La$_{3}$Au$_{2}$Zn$_{3}$ (Cmcm, #63) by DFT-r2SCAN → resistivity–mean free path product along the worst axis 26.9 ×10⁻¹⁶ Ω m²
La2YAg3 (P4/mmm) by DFT-r2SCAN → first-neighbor distance r(Y–Ag) 3.12 Å, first-neighbor distance r(La–Ag) 3.29 Å
C$_{18}$H$_{10}$Cl$_{4}$N$_{2}$ (P$\bar{1}$, #2) by DFT-HSE06 → calculated smallest valence-to-conduction band separation at the same k-point 3.68 eV, calculated E$_{g}$^SOC 3.68 eV
LaCu$_{2}$Sn (P6$_{3}$/mmc, #194) by DFT-r2SCAN → resistivity–mean free path product along the worst axis 17.9 ×10⁻¹⁶ Ω m²
C$_{8}$H$_{12}$Br$_{2}$O$_{4}$ (P2$_{1}$/c, #14) by DFT-HSE06 → calculated smallest valence-to-conduction band separation at the same k-point 5.74 eV, calculated E$_{g}$^SOC 5.66 eV
In$_{2}$Pa$_{2}$Se$_{5}$ (Cmce, #64) by r²SCAN+rVV10 → magnetization M 0.00 Bohr magnetons per atom
Ba$_{8}$InSn$_{2}$ (Immm, #71) by DFT-r2SCAN → abs(m$_{spin}$) on Ba (SOC) 0.12 μ_B, total spin mag. moment incl. SO coupling 2.55 μB per formula unit
Mg$_{6}$PdZn (I4/mmm, #139) by DFT-r2SCAN → palladium 4d occupation number per atom 9.7, Pd 4d-band center vs. E$_{F}$ (occupied states) -3.35 eV, zinc 3d occupation number per atom 10, Zn 3d-band center vs. E$_{F}$ (occupied states) -7.77 eV
Dy1 Ga3 Ni2 (P6/mmm, hexagonal) by DFT-r2SCAN → PDOS(E$_{F}$) of dysprosium 5d orbitals per eV per atom of Dy 0.52, PDOS(E$_{F}$) of nickel 3d orbitals per eV per atom of Ni 0.37, PDOS(E$_{F}$) of gallium 4s orbitals per eV per atom of Ga 0.046, PDOS(E$_{F}$) of gallium 4p orbitals per eV per atom of Ga 0.19
Ni$_{5}$Cu (P$\bar{6}$m2, #187) by DFT-r2SCAN → electronic density of states at the Fermi level N(E$_{F}$) 1.08 per eV per atom
Ca6AuSb2 (P-62m) by r²SCAN+rVV10 → interband imaginary permittivity ε″ at 3 eV 9.6, interband imaginary permittivity ε″ at 5 eV 4.9
Ba$_{2}$LaCu$_{5}$S$_{6}$ (C2/m, #12) by DFT-r2SCAN → electron effective mass along b 0.42 m₀, effective electron mass at 3° to the a* axis 0.84 m₀, effective mass of electrons at an angle of 3° to the crystallographic c axis 4.6 m₀
YAgPb (P$\bar{6}$2m, #189) by DFT-r2SCAN → mean Bader atomic volume of yttrium 17.8 Å³, mean Bader atomic volume of silver 23.6 Å³, mean Bader atomic volume of lead 32.5 Å³
Sm$_{4}$Co$_{3}$Ga$_{16}$ (P4/mmm, #123) by DFT-r2SCAN → bulk modulus K 94 GPa
ScHf2Si2 (P4/mbm) by DFT-r2SCAN → principal component of the electric field gradient at the scandium site 1.06 ×10²¹ V/m², Sc-site field-gradient asymmetry parameter 0.00, modulus of the scandium nuclear quadrupole coupling e²Qq/h 5.64 MHz, highest ν$_{NQR}$(Sc) 1.21 MHz, principal component of the electric field gradient at the hafnium site 9.54 ×10²¹ V/m², Hf-site field-gradient asymmetry parameter 0.30
HfZrO4 (P21) by DFT-r2SCAN → mean net atomic charge of Hf from Bader analysis 2.74 e, mean net atomic charge of Zr from Bader analysis 2.69 e, mean net atomic charge of O from Bader analysis -1.36 e
Li$_{5}$(PO$_{4}$)F$_{2}$ (Amm2, #38) by DFT-HSE06 → calculated bandgap energy 8.29 eV
Zr$_{3}$ZnAl$_{2}$ (P4/mmm, #123) by DFT-r2SCAN → PDOS(E$_{F}$) of zirconium 4d orbitals per eV per atom of Zr 1.43, PDOS(E$_{F}$) of zinc 3d orbitals per eV per atom of Zn 0.026, PDOS(E$_{F}$) of aluminum 3p orbitals per eV per atom of Al 0.30
Li3NiCo2O6 (C2/m) by r²SCAN+U shifted to the HSE06 gap → RI (long-wavelength limit) 2.32, electronic dielectric constant 5.37, refractive index n (λ = 589 nm) 2.57, birefringence Δn at long wavelengths 0.349, optical birefringence at 589 nm 0.613, direct optical absorption onset E$_{onset}$ at 1 μm⁻¹ 1.89 eV
ordered CaTe$_{0.8}$S$_{0.2}$ (Immm, #71) by r²SCAN+rVV10 → electron density-of-states effective mass 0.96 m₀, effective density of states for electrons at T = 300 K 2.4e+19 cm⁻³, gap to the next-higher conduction band 0.11 eV, effective mass of holes 0.45 m₀, effective hole mass for density of states calculations 0.51 m₀, effective density of states in the valence band at 300 K 9.1e+18 cm⁻³
YVSn (P4/nmm, #129) by DFT-r2SCAN → average volume per atom 23.4 A^3/atom
HfNbPt$_{4}$ (C2/m, #12) by DFT-r2SCAN → intensity reflection coefficient at 450 nm 50 %, intensity reflection coefficient at 550 nm 48 %, intensity reflection coefficient at 633 nm 45 %, intensity reflection coefficient at 650 nm 45 %
LaFe$_{9}$Si$_{4}$ (I4/mcm, #140) by DFT-r2SCAN → silicon 3p occupation number per atom 3.2, Si 3p-band center vs. E$_{F}$ (occupied states) -4.00 eV
SrZn2Ga (Amm2) by DFT-r2SCAN → electronic density of states at the Fermi level N(E$_{F}$) 0.37 per eV per atom